DFT results

YBiO4 (space group #15) by DFT (r2SCAN) => rms displacement at 298 K (Y, a) 0.066 Å, rms displacement at 298 K (Y, b) 0.067 Å, rms displacement at 298 K (Y, c) 0.070 Å, rms displacement at 298 K (Bi, a) 0.061 Å, rms displacement at 298 K (Bi, b) 0.068 Å, rms displacement at 298 K (Bi, c) 0.057 Å
Ca2AsPO7 (space group #8), p-type conduction by HSE06 + spin-orbit coupling => Seebeck coefficient at 600 K (doping 1e+18 per cm³) 760 μV/K, Seebeck coefficient at 600 K (doping 1e+19 per cm³) 562 μV/K, Seebeck coefficient at 600 K (doping 1e+20 per cm³) 364 μV/K, Seebeck coefficient at 600 K (doping 1e+21 per cm³) 170 μV/K
ordered Hg0.5Cd0.5Te (space group #115) by DFT (r2SCAN) => mean electronic permittivity 10.70, mean static permittivity 16.6, mean polar phonon 13 meV, mean phonon 12 meV
CaPd4Si2 (space group #136) by DFT (r2SCAN) => electron phonon coupling lambda 0.39, three lowest branches share of lambda 15 %, superconducting temperature 0.25 K, superconducting temperature anisotropic 0.27 K, superconducting temperature by McMillan's formula 0.30 K, superconducting temperature by Allen and Dynes formula 0.30 K
Ga2S3 (space group #44), conduction electrons by r²SCAN + spin-orbit coupling => highest power factor over relaxation time (with a coefficient of at least 100 microvolt per K, 300 K) 2.2 ×10¹⁰ W/(m K² s), highest power factor over relaxation time (with a coefficient of at least 100 microvolt per K, 600 K) 17 ×10¹⁰ W/(m K² s)
NaGdRe4O16·4H2O (space group #118) by DFT (r2SCAN) => isochoric specific heat at 298 K 0.439 J/(g K)
CuNiV4O12 (space group #5) by r²SCAN+U and HSE06 => elastic constant (C11) 137 GPa, elastic constant (C12) 59.5 GPa, elastic constant (C13) 52.2 GPa, elastic constant (C22) 103 GPa, elastic constant (C23) 46.8 GPa, elastic constant (C33) 117 GPa
ZnGaON (space group #26) by DFT (r2SCAN) => static permittivity 10
Sr2LaTaN4 (space group #31), conduction electrons by HSE06 + spin-orbit coupling => highest power factor over relaxation time (300 K) 6.9 ×10¹⁰ W/(m K² s), highest power factor over relaxation time (600 K) 19 ×10¹⁰ W/(m K² s), highest power factor over relaxation time (900 K) 31 ×10¹⁰ W/(m K² s)
InTaO4 (space group C2/m), at 600 K by DFT (r2SCAN) => lattice thermal conductivity (a) 2.9 W/(m K), lattice thermal conductivity (b) 5.0 W/(m K), lattice thermal conductivity (c) 2.5 W/(m K)
KH2PO3S (space group Cm) by DFT (r2SCAN) => electronic permittivity 2.62, ionic permittivity 3.20, refractive index 1.62, birefringence 0.089, reflectance below the gap 0.056, electronic polarisability 9.62 Å³ per formula unit
Mg2Ni3O8 (space group #12) by r²SCAN+U => highest phonon frequency 741 cm-1, highest longitudinal phonon frequency at gamma 726 cm-1, mean phonon frequency 443 cm-1, Debye temperature of the mean phonon frequency 849 K, widest phonon gap 0 cm-1, zero point energy 82.3 meV/atom
Ca2CdP2 (space group Cmc21) by DFT (r2SCAN) (remark: signs depend on the cell's orientation) => piezoelectric strain coefficient (d15) 1.6 pC/N, piezoelectric strain coefficient (d24) -6.2 pC/N, piezoelectric strain coefficient (d31) 0.2 pC/N, piezoelectric strain coefficient (d32) -10.4 pC/N, piezoelectric strain coefficient (d33) 15.6 pC/N
ZnGa2Te3S (space group #1), at T = 300 K by r²SCAN+rVV10 => lattice thermal conductivity within one 100 nm grain (a) 3.3 W/(m K), lattice thermal conductivity within one 100 nm grain (b) 3.2 W/(m K), lattice thermal conductivity within one 100 nm grain (c) 3.7 W/(m K)
BaNd2In2O7 (space group P42/mnm) by DFT (r2SCAN) (remark: without LO-TO splitting) => top optical phonon 681 cm⁻¹
Ba3Al5 (space group #194) by DFT (r2SCAN) => highest phonon frequency 309 cm-1, mean phonon frequency 151 cm-1, Debye temperature of the mean phonon frequency 289 K, widest phonon gap 24 cm-1, zero point energy 28.1 meV/atom, isochoric specific heat at 298 K 0.345 J/(g K)
Ba4CaMg3 (space group Pmmm) by DFT (r2SCAN) => resistivity at 300 K (a) 64 μΩ cm, resistivity at 300 K (b) 83 μΩ cm, resistivity at 300 K (c) 100 μΩ cm
α-AuSe (space group #12), conduction electrons by r²SCAN + spin-orbit coupling (remark: The undoped crystal's own electrons and holes change the coefficient by 10 μV/K or more up to 10²⁰ per cm³ at 300 K, up to 10²¹ at 600 K and up to 10²¹ at 900 K, and the second set's often at heavier doping and lower temperature too. Those values hang on the overlap, and on giving electrons and holes the same relaxation time. r2SCAN can close a real gap. HSE06 gives these bands no gap) => Seebeck coefficient at 600 K (doping 1e+18 per cm³) -12 μV/K, Seebeck coefficient at 600 K (doping 1e+19 per cm³) -13 μV/K, Seebeck coefficient at 600 K (doping 1e+20 per cm³) -14 μV/K, Seebeck coefficient at 600 K (doping 1e+21 per cm³) -31 μV/K
rock-salt MgSe (space group #225), p-type conduction by HSE06 + spin-orbit coupling => highest power factor over relaxation time (300 K) 11 ×10¹⁰ W/(m K² s), highest power factor over relaxation time (600 K) 38 ×10¹⁰ W/(m K² s), highest power factor over relaxation time (900 K) 72 ×10¹⁰ W/(m K² s)
CsNbO3 (space group #14), at T = 300 K by DFT (r2SCAN) => frequency below which heat is carried in 100 nm grains (50%) 56 cm-1, frequency below which heat is carried in 100 nm grains (90%) 447 cm-1
CaPtSb (space group #62) by DFT (r2SCAN) => rms displacement along one axis at 0 K (Ca) 0.051 Å, rms displacement along one axis at 0 K (Pt) 0.035 Å, rms displacement along one axis at 0 K (Sb) 0.035 Å
CaI2·2H2O (space group #12) by r²SCAN+rVV10 => mean phonon frequency (Ca) 180 cm-1, mean phonon frequency (O) 349 cm-1, mean phonon frequency (H) 1584 cm-1, mean phonon frequency (I) 64 cm-1
Ag2In2TeS3 (space group C2) by r²SCAN + spin-orbit coupling (remark: The undoped crystal's own electrons and holes change the coefficient by 10 μV/K or more up to 10¹⁹ per cm³ at 900 K, and the second set's often at heavier doping and lower temperature too. Those values hang on the gap, and on giving electrons and holes the same relaxation time. r2SCAN usually makes a gap too narrow. HSE06 gives these bands a gap of 1.29 eV) => undoped conductivity over relaxation time (600 K) 0.0029 ×10¹⁸ per Ω m s, undoped conductivity over relaxation time (900 K) 0.069 ×10¹⁸ per Ω m s
A15 V3Ir by DFT (r2SCAN) => phonon energy below which half of the resistivity at 77 K lies 23 meV
V2C (space group #164), at T = 300 K by DFT (r2SCAN) (remark: metallic, and in good metals electrons carry most of the heat; the lattice part leaves out scattering by electrons, so may be too high) => electronic thermal conductivity by Wiedemann Franz at 300 K 30 W/(m K), lattice thermal conductivity (a) 190 W/(m K), lattice thermal conductivity (b) 190 W/(m K), lattice thermal conductivity (c) 58 W/(m K)
cristobalite-type BPO4 (space group I-4), at 600 K by DFT (r2SCAN) => lattice thermal conductivity (a) 23 W/(m K), lattice thermal conductivity (b) 23 W/(m K), lattice thermal conductivity (c) 20 W/(m K)
HgCd2O3 (space group #166) by HSE06 + spin-orbit coupling => undoped conductivity over relaxation time (900 K) 0.0037 ×10¹⁸ per Ω m s
ZrGeO4 (space group #141), p-type conduction by HSE06 + spin-orbit coupling => Seebeck coefficient at 300 K (doping 1e+18 per cm³) 722 μV/K, Seebeck coefficient at 300 K (doping 1e+19 per cm³) 524 μV/K, Seebeck coefficient at 300 K (doping 1e+20 per cm³) 330 μV/K, Seebeck coefficient at 300 K (doping 1e+21 per cm³) 152 μV/K
Sr2Al2GeO7 (space group P21), electrons by HSE06 + spin-orbit coupling => Seebeck coefficient at 600 K (doping 1e+18 per cm³) -476 μV/K, Seebeck coefficient at 600 K (doping 1e+19 per cm³) -282 μV/K, Seebeck coefficient at 600 K (doping 1e+20 per cm³) -113 μV/K
SrIn2Se4 (space group #66), at T = 300 K by r²SCAN+rVV10 => median free path (heat carriers) 26 nm, median speed (heat carriers) 1.7 km/s, median lifetime (heat carriers) 14 ps
LaYO2Te (space group #107), conduction electrons by HSE06 + spin-orbit coupling => Seebeck coefficient at 300 K (doping 1e+18 per cm³) -676 μV/K, Seebeck coefficient at 300 K (doping 1e+19 per cm³) -478 μV/K, Seebeck coefficient at 300 K (doping 1e+20 per cm³) -278 μV/K, Seebeck coefficient at 300 K (doping 1e+21 per cm³) -80 μV/K
ZnSnAs2 (space group #160), p-type conduction by r²SCAN + spin-orbit coupling (remark: The undoped crystal's own electrons and holes change the coefficient by 10 μV/K or more up to 10¹⁹ per cm³ at 300 K, up to 10²⁰ at 600 K and up to 10²⁰ at 900 K, and the second set's often at heavier doping and lower temperature too. Those values, of which some even have their sign reversed, hang on the gap, and on giving electrons and holes the same relaxation time. r2SCAN usually makes a gap too narrow. HSE06 gives these bands a gap of 0.04 eV) => Seebeck coefficient at 900 K (doping 1e+18 per cm³) -90 μV/K, Seebeck coefficient at 900 K (doping 1e+19 per cm³) -78 μV/K, Seebeck coefficient at 900 K (doping 1e+20 per cm³) 53 μV/K, Seebeck coefficient at 900 K (doping 1e+21 per cm³) 82 μV/K